Computed values

Task: estimate the r2SCAN result for SrMg₄InPd₂ (Immm, orthorhombic) (remark: doubtful: the cell and its end members may not have kept one structure).
Answer: energy of mixing from SrMg5Pd2 and SrIn5Pd2 in the Immm structure -13.44 meV/atom